Simulation summary

Y3Mg3PtGa2 (No. 189) by DFT (r2SCAN) → g(E_F) 0.56 per eV per atom
Ti4AgC3 (No. 194) by DFT (r2SCAN) → g(E_F) 0.44 per eV per atom
BaMg2Ga3 (No. 63) by DFT (r2SCAN) → g(E_F) 0.38 per eV per atom
Pd5Bi3 (No. 63) by DFT (r2SCAN) → g(E_F) 0.52 per eV per atom
La2MgIn5 (No. 139) by DFT (r2SCAN) → g(E_F) 0.48 per eV per atom
Y5ScIr6 (No. 65) by DFT (r2SCAN) → g(E_F) 0.30 per eV per atom
Pb6S5 (C2/m) by r²SCAN+rVV10 → g(E_F) 0.050 per eV per atom
Zr2IrZn6 (No. 164) by DFT (r2SCAN) → g(E_F) 0.39 per eV per atom